Computed values

formula & space group & case & functional & remark & calculated direct band gap [eV] & lab value \\
\hline
SnSSe & P1 & - & HSE06@PBE & - & 2.218 & - \\
strontium titanium oxide SrTiO3 & P4mm & - & PBE0 & - & 4.444 & SrTiO3 (cubic perovskite): smallest direct gap 3.75 eV (Γ-Γ) \\
As2Te3 & C2/m & - & HSE & - & 0.796 & band gap 1.0 eV (monoclinic, 0 K) \\
CaMg2AsBi & P3m1 & - & HSE06@PBE & - & 1.201 & - \\
gallium aluminum arsenide Ga2AlAs3 & Imm2 & - & PBEsol+D3(BJ) & - & 1.063 & - \\
intermetallic RuAl2 & Fddd & -1% uniaxial deformation along [100] & MS2 & doubtful: the gap is so narrow that the bands may be crossed or inverted & 1.254 & - \\
ordered GaSe0.125S0.875 & P3m1 & at 1 GPa & RPBE+D3 & - & 1.670 & - \\
cadmium tin magnesium oxide Cd2SnMgO4 & P4mm & - & HSE & - & 1.913 & - \\
lead tin titanium oxide Pb2SnTiO6 & Pmm2 & - & BLYP & - & 1.970 & - \\
Na3Cl2Br & I4/mmm & (110)-plane biaxial strain: +3%, cell clamped out of plane & GGA-PBEsol & - & 4.363 & - \\
Al2B3N4P & Cm & at 6 GPa & HSE06@PBE & - & 1.397 & - \\
rubidium platinum hydride Rb2PtH4 & I4/mmm & - & optB88-vdW & - & 2.564 & - \\